ordered Mg0.6Zn0.4O(100) surface in C2/m, t_film = 17.1 Å by DFT (PBE) → calculated band gap 0.16 eV
BaCeO2F2 in R3m by HSE03 → calculated band gap 3.26 eV
ordered InTe0.5Se0.5 in R3m, 2D form, thickness 1 layer by HSE06@PBE → calculated band gap 1.78 eV
BiSbSe2Te in R3m by HSE06@PBE → calculated band gap 0.96 eV; vs observed: BiSbSe2Te (phase not stated): band gap = 0.3 eV (single crystal, approximate, bulk gap of topological insulator)